Within HSE, PbHfO3 (Ima2) (+4.5% shear strain between [001] and [010]) is found to have an electron band mass of 0.41 mₑ.
Ba2NiPtO6 (P3m1) was studied in mBEEF, where its electron band mass equals 2.47 mₑ.
GeHfO3 (Pm-3m) (at 6 GPa) was studied in TASK, where its electron band mass equals 0.32 mₑ.
the magnesium mercury zinc telluride Mg2Hg3Zn2Te7 (R3m) was studied in WC, where its electron band mass equals 0.04 mₑ.